crystal, symmetry, case, functional, donor transition level below the conduction band minimum [eV], acceptor charge transition level referenced to the VBM [eV], energy separation between the deepest defect level and the nearest band edge [eV], defect PL peak position [eV], classical capture barrier [eV]
Cu2ZnGeTeS3, Cm, Zr on Cu's site, "r2SCAN, against HSE06's band edges", 0.55, 0.58, 0.55, 0.14, 0.01